{"compound": "orthorhombic AlAsS₄", "space_group": "I222, orthorhombic", "method": "r²SCAN+rVV10", "stiffness coefficient c44 [GPa]": 10.1, "stiffness coefficient c55 [GPa]": 6.0, "stiffness coefficient c66 [GPa]": 0.9}